DFT results

Q: What does r²SCAN give for RbAuO (space group I4/mmm)?
A: The cV(298 K) is 0.223 J/(g K).

Task: estimate the r²SCAN+rVV10 result for RbEu₂Br₅ (rubidium europium bromide) (space group I4/mcm).
Answer: cV(298 K) 0.249 J/(g K)

Q: What does r²SCAN+U give for VO₂ (vanadium oxide) (space group I4/m)?
A: The cV(298 K) is 0.650 J/(g K).

Task: estimate the r²SCAN result for CuAlTeS (space group I212121).
Answer: cV(298 K) 0.363 J/(g K)

Task: estimate the r²SCAN+U result for FeGeF₆ (space group P1̄).
Answer: cV(298 K) 0.665 J/(g K)

Task: estimate the r²SCAN+rVV10 result for kermesite (Sb2OS2) (space group P-1).
Answer: cV(298 K) 0.341 J/(g K)

Task: estimate the r²SCAN result for BaLa₂O₄ (barium lanthanum oxide) (space group Fd3̄m).
Answer: cV(298 K) 0.322 J/(g K)

Q: What does r²SCAN give for LiZnSb (space group F-43m)?
A: The cV(298 K) is 0.358 J/(g K).

Task: estimate the r²SCAN result for Ag2BeSiS4 (space group I-4).
Answer: cV(298 K) 0.445 J/(g K)

Q: What does r²SCAN give for BaI₂·2H₂O (space group C2/c)?
A: The cV(298 K) is 0.350 J/(g K).

Task: estimate the r²SCAN+U result for Ca₄NiO₆ (calcium nickel oxide) (space group R3̄c).
Answer: cV(298 K) 0.690 J/(g K)

Task: estimate the r²SCAN+rVV10 result for NaInBr₄ (sodium indium bromide) (space group P2₁2₁2₁).
Answer: cV(298 K) 0.317 J/(g K)

Task: estimate the r²SCAN result for Ca₆VN₅ (calcium vanadium nitride) (space group P6₃/mcm).
Answer: cV(298 K) 0.686 J/(g K)

Task: estimate the r²SCAN result for BaAs₂O₆ (space group P3̄1m).
Answer: cV(298 K) 0.414 J/(g K)

Task: estimate the r²SCAN result for tetragonal SiS₂ (space group I4̄2d).
Answer: cV(298 K) 0.658 J/(g K)

Task: estimate the r²SCAN+U result for LiCaCrF₆ (lithium calcium chromium fluoride) (space group P3̄1c).
Answer: cV(298 K) 0.865 J/(g K)